{"compound": "Ca2 O1 Se1", "space_group": "Pmmm, #47", "method": "HSEsol", "formation energy per atom [eV atom⁻¹]": -2.62}
{"compound": "Al6 B1 C7 Nb14", "space_group": "P6_3/m, #176", "method": "r2SCAN", "formation energy per atom [eV atom⁻¹]": -0.51}
{"compound": "wurtzite BSb", "method": "r2SCAN", "formation energy per atom [eV atom⁻¹]": 0.31}
{"compound": "Ba4SrH4(CN2)3", "space_group": "P4/mbm, #127", "method": "HSEsol", "formation energy per atom [eV atom⁻¹]": -0.77}